When tetragonal ZrP₂S₆ [P4₂/m] is calculated with G0W0 from r²SCAN, the calculated G0W0 band gap is 2.85 eV.
When tetragonal PbTi₃O₈ [P-42₁m] is calculated with G0W0 from r²SCAN, the calculated G0W0 band gap is 2.69 eV.
When monoclinic CdSb₂O₄ [P2₁/m] is calculated with G0W0 from r²SCAN, the calculated G0W0 band gap is 3.80 eV.
We ran G0W0 from r²SCAN on rhombohedral magnesium selenite [R-3] and found that its calculated G0W0 band gap is 6.82 eV.
We ran G0W0 from r²SCAN on monoclinic Tl₂AlTeI₃ [P2₁] and found that its calculated G0W0 band gap is 2.71 eV.
We ran G0W0 from r²SCAN on monoclinic PbBiVO₅ [C2/m] and found that its calculated G0W0 band gap is 3.96 eV.
We ran G0W0 from r²SCAN on orthorhombic TlBiO₂(NO₃)₂ [P222₁] and found that its calculated G0W0 band gap is 2.94 eV.
We ran G0W0 from r²SCAN on monoclinic TlSrF₅ [C2/c] and found that its calculated G0W0 band gap is 6.17 eV.